1. pseudomorphic W film on Al(100), 2 atomic layers: r2SCAN+rVV10 WF 4.74 eV, d_min(first layer–Al_sub) 2.79 Å, unsigned Hirshfeld spin moment per atom in the outermost layer 0.00 μB, surface d-band center vs. EF, top layer -0.05 eV
2. hcp Ru(11-20) with 7.5 nm⁻² of H, randomly deposited and then annealed, average of 2 samples, 80 Å² surface supercell: r2SCAN meta-GGA (remark: not checked against measurements) share of surface-reflected electrons that conserve k∥ 0.75, electron interband reflection coefficient 0.53
3. bare Si(100), with buckled dimers (p(2×2)), N atom (bonded to 2 C and Ti, and to Si of the surface; one of 2 alike) of intact adsorbed Ti(NMe2)4, coverage 0.85 per nm²: PBEsol ΔSCF on r2SCAN+rVV10 geometries (remark: not checked against measurements; partly dissociated, with a bond stretched by over 18%) shift in nitrogen 1s binding energy from that of nitrogen bonded to 2 C and Ti in gaseous tetrakis(dimethylamino)titanium 1.27 eV
4. IGZO (space group P2/m, #10), Fe on the Ga site, Ga/Zn row ordering, q = 0, S = 5/2, near-Cs symmetry: PBEsol on HSE06 geometries integrated spin density summed over all Fe sites 3.98 electrons, integrated spin density summed over all Ga sites 0.03 electrons, integrated spin density summed over all In sites 0.01 electrons, integrated spin density summed over all O sites 0.93 electrons, integrated spin density summed over all Zn sites 0.06 electrons
5. amorphous TiO2 with 4.1 OH per nm², reaction O-H* + HfCl4 → O-HfCl3* + HCl at a full inhibitor layer of butylphosphonic acid (bound by BuPO3H2 + OH* → PC4H10O3* + H2O; 3.4 per nm²), less one molecule per cell,, 1.46 nm² cell, gas at 10 Pa: transition-state theory on HSE06-D3(BJ)//r2SCAN+rVV10 (remark: not checked against measurements; from a constrained structure, not a true saddle; one patch of a glass that a learned potential made; the products lie above the transition state; the reference layer relaxed to a lower form; with estimated vibrations) common logarithm of the net per-site reaction rate in s⁻¹ at 150 °C, competition from other reactions ignored -14.2, common logarithm of the net per-site reaction rate in s⁻¹ at 250 °C, competition from other reactions ignored -8.6, common logarithm of the net per-site reaction rate in s⁻¹ at 350 °C, competition from other reactions ignored -6.3
6. Al4Ca (space group I4/mmm), 0.2 at.% excess Ca: PBEsol + transition-state theory with r2SCAN vibrations (remark: the same calculation in r2SCAN missed its lab check on diffusion in compounds; a lower path may exist) Arrhenius activation energy of the basal-plane mass-transport diffusion coefficient of Ca (not the tracer coefficient) at 300 °C 1.35 eV, lg(D⊥c/(cm²/s)) of Ca, net-transport non-tracer diffusivity, T = 100 °C -22.8, lg(D⊥c/(cm²/s)) of Ca, net-transport non-tracer diffusivity, T = 300 °C -16.3, lg(D⊥c/(cm²/s)) of Ca, net-transport non-tracer diffusivity, T = 400 °C -14.5
7. niobium trialuminide (space group I4/mmm, #139), randomly distributed Al_Nb substitutional defects, D0₂₂ structure, 6.2 defects per 100 lattice sites, i.e. 25% of the Nb sublattice: LDA on PBEsol geometries electronic density of states at the Fermi energy, N(EF) 0.29 states/(eV atom)
8. amorphous SiO2 with 4.1 OH per 100 Å² of surface, reaction Mo(cht)(CO)3 → Mo(cht)(CO)2* + CO (Mo(cht)(CO)3 = tricarbonyl(cycloheptatriene)molybdenum) at a full inhibitor layer of (dimethylamino)trimethylsilane (bound by SiMe3(NMe2) + H* → SiC3H9* + C2H7N; 2.8 per nm²), lateral cell area 1.45 nm², under 10 Pa of gas: transition-state theory on rev-vdW-DF2//r2SCAN+rVV10 (remark: not checked against measurements; a spectator ligand has slipped on or left its metal; from a constrained structure, not a true saddle; one patch of a glass that a learned potential made; the slab has a lower form; with estimated vibrations) common logarithm of the net per-site reaction rate in s⁻¹ at 150 °C, competition from other reactions ignored -34.7, common logarithm of the net per-site reaction rate in s⁻¹ at 250 °C, competition from other reactions ignored -28.3, common logarithm of the net per-site reaction rate in s⁻¹ at 350 °C, competition from other reactions ignored -24.0
9. the asymmetric 35.4° grain boundary (1 -4 1)/(-11 -4 5) (Σ27) in bcc Mo: DFT (PBEsol) (remark: not checked against measurements) grain boundary formation energy 2.12 J/m²
10. a-In-Ga-O (cation ratio In:Ga = 3:1), H atom (of a hydroxyl; nearest O at 0.972 and 2.53 Å; its O has In at 2.15 Å (which has 6 O), In at 2.19 Å (5 O)) at interstitial H (charge -1; as a hydroxyl; nearest metals In at 2.6 Å, In at 2.6 Å, In at 3.2 Å, Ga at 3.2 Å and In at 3.3 Å): r2SCAN meta-GGA (remark: such values missed their lab check, which had only other elements; a learned potential made the glass; it may ionize in a larger cell; metals trap two of the electrons, and in HSE06 such forms are almost never as stable as charge +1) ²H NMR quadrupolar coupling parameter C_Q 0.285 MHz, η (EFG) 0.04
11. amorphous mixed oxide of indium, gallium and zinc in the atomic proportions 4:2:3, O atom (bonded to 1 Ga and 2 Zn; 2.44 Å from the defect) at interstitial H (charge -1; as a hydroxyl; nearest metals Zn at 2.4 Å, Zn at 2.4 Å, Ga at 2.5 Å, Zn at 2.6 Å and Ga at 2.8 Å): LAK on r2SCAN geometries (remark: such values missed their lab check; a learned potential made the glass; it may ionize in a larger cell; metals trap two of the electrons, and in HSE06 such forms are almost never as stable as charge +1; the sign means little, as η is near 1) NQCC C_Q for ¹⁷O -4.22 MHz
12. Sc–As pair (neutral atoms, isolated), most stable electronic state found within the spin-unrestricted approach: scalar-relativistic r2SCAN twice the total spin projection (2S_z) at 0.25 Å 0.00, twice the total spin projection (2S_z) at 0.3 Å 0.00, twice the total spin projection (2S_z) at 0.35 Å 0.00, twice the total spin projection (2S_z) at 0.4 Å 0.00, twice the total spin projection (2S_z) at 0.45 Å 2, twice the total spin projection (2S_z) at 0.5 Å 2
13. amorphous mixed oxide of indium, gallium and zinc in the atomic proportions 3:1:2, In atom (bonded to 5 O at 2.06 to 2.30 Å), quenched sample no. 3, free of defects: HSE06 on r2SCAN geometries (remark: such values missed their lab check, which had only other elements; a learned potential made the glass) quadrupole coupling constant C_Q of ¹¹⁵In 182 MHz
14. gaseous WMe3, name: trimethyltungsten: ωB97X-D3(BJ) W partial atomic charge (Hirshfeld) 0.45 e, stockholder (Hirshfeld) charge on each methyl ligand -0.15 e, unpaired spin population on tungsten from Hirshfeld analysis 2.73, unpaired spin population on each methyl ligand from Hirshfeld analysis 0.09
15. copper dialuminide (space group I4/mcm, #140), N atoms dispersed at random in the lattice interstices, c = 6.2/100 per lattice site: DFT (PBEsol) minimum interatomic distance r_min for N-N pairs 4.29 Å, smallest separation between any nitrogen atom and its nearest copper neighbour 3.01 Å, smallest separation between any nitrogen atom and its nearest aluminum neighbour 1.86 Å, minimum interatomic distance r_min for Cu-Cu pairs 2.34 Å, smallest separation between any copper atom and its nearest aluminum neighbour 2.46 Å, minimum interatomic distance r_min for Al-Al pairs 2.62 Å
16. niobium (space group Im-3m, #229), free-standing [100] nanowire (d = 0.79 nm), temperature 300 K, axial current flow, 9 atoms in the 1D unit cell: PBEsol on rescaled r2SCAN geometries (remark: not checked against measurements; functionals differ widely on its moments; the k-mesh may miscount a channel) ballistic conductance at E − EF = -0.2 eV 13.0 G₀, ballistic conductance at E − EF = -0.1 eV 14.0 G₀, ballistic conductance at E − EF = +0.1 eV 11.7 G₀, ballistic conductance at E − EF = +0.2 eV 7.83 G₀